Calculations on an O atom (bonded to 1 In and 3 Zn; 3.52 Å from the defect) at an O vacancy holding one H (charge -1; as H on metal; the missing O was bonded to 1 In, 1 Ga and 1 Zn; nearest metals In at 1.6 Å, Ga at 1.7 Å, Zn at 2.5 Å, Zn at 2.7 Å and Ga at 3.7 Å) in am-InGaZnO4 with r2SCAN meta-GGA (remark: not checked against measurements; a learned potential made the glass; metals trap two of the electrons, and in HSE06 such forms are almost never as stable as charge +1; without the cell's charged background, about 0.2 eV higher per unit of positive charge; with the core hole its sign may differ) yield an initial-state O 1s core-level binding energy shift relative to the O average in the defect-free film of -0.54 eV and an initial-state oxygen 1s core-electron binding energy minus that of the same atom without the defect of -0.08 eV.